First-principles data

Si, Sb-vacancy complex (Sb_Si–v_Si), charge -2, spin 1/2, about D3d symmetry, nucleus: Si with 4 Si at 2.34 to 2.37 Å, 2.34 Å from the atom with the most spin, mean of 12 alike; PBEsol on HSE06 geometries (remark: probably depends on the cell's size; sensitive to the k-mesh); ∫(ρ↑ − ρ↓) dV over the atom's Voronoi cell 0.005 electrons